Computed values

SiO2 on Si0.5Ge0.5(001) strained to Si, Si dangling bond (backed by two Si and one Ge, a centre of the Pb family) near the interface, 0.9 Å into the Si0.5Ge0.5 from interface 1, total charge 0, reaction: Si• + HF → Si-F + H by r²SCAN (remark: one path at one site in one model; the released atom ends up bonded, not free; an end point may not be fully relaxed; more than one step, with one saddle converged; the path dips below its end; only H's modes are counted; not checked against measurements) -> zero-point correction to the forward barrier (with hydrogen) -0.179 eV, zero-point correction to the forward barrier (with deuterium) -0.127 eV, zero-point correction to the reverse barrier (with hydrogen) -0.081 eV, zero-point correction to the reverse barrier (with deuterium) -0.057 eV, zero-point correction to the reaction energy (with hydrogen) -0.099 eV, zero-point correction to the reaction energy (with deuterium) -0.070 eV
threefold-coordinated Si atom bonded to two O and one Si near the interface of SiO2 on Si0.75Ge0.25(110) strained to the in-plane lattice constant of Si, 1.4 Å into the amorphous SiO2 from interface 1, total charge 0, reaction: Si-Cl + H2O → Si-OH + HCl by r²SCAN (remark: one path at one site in one model; a higher saddle may be missing; only H's modes are counted, with one too many at the saddle; not checked against measurements) -> zero-point correction to the forward barrier (with hydrogen) 0.000 eV, zero-point correction to the forward barrier (with deuterium) 0.000 eV, zero-point correction to the reverse barrier (with hydrogen) 0.103 eV, zero-point correction to the reverse barrier (with deuterium) 0.073 eV, zero-point correction to the reaction energy (with hydrogen) -0.103 eV, zero-point correction to the reaction energy (with deuterium) -0.073 eV
O vacancy near the interface of SiO2 on the polar faces of 4H-SiC, 3.1 Å into the amorphous SiO2 from interface 1, the Si face, (0001), of 4H-SiC against SiO2, total charge 0, reaction: Si-Si + HF → Si-F + H-Si by r²SCAN (remark: one path at one site in one model; only H's modes are counted, with one too many at the saddle; not checked against measurements) -> zero-point correction to the forward barrier (with hydrogen) -0.087 eV, zero-point correction to the forward barrier (with deuterium) -0.062 eV, zero-point correction to the reverse barrier (with hydrogen) -0.064 eV, zero-point correction to the reverse barrier (with deuterium) -0.045 eV, zero-point correction to the reaction energy (with hydrogen) -0.023 eV, zero-point correction to the reaction energy (with deuterium) -0.017 eV
an O vacancy near the interface of amorphous Al2O3 on monolayer WSe2, 5.8 Å into the amorphous Al2O3 from interface 1, total charge +1, reaction: H in the O vacancy → the vacancy + H on a nearby anion by r2SCAN+rVV10 (remark: one path at one site in one model; only H's modes are counted; not checked against measurements) -> zero-point correction to the forward barrier (with hydrogen) -0.060 eV, zero-point correction to the forward barrier (with deuterium) -0.042 eV, zero-point correction to the reverse barrier (with hydrogen) -0.124 eV, zero-point correction to the reverse barrier (with deuterium) -0.087 eV, zero-point correction to the reaction energy (with hydrogen) 0.064 eV, zero-point correction to the reaction energy (with deuterium) 0.045 eV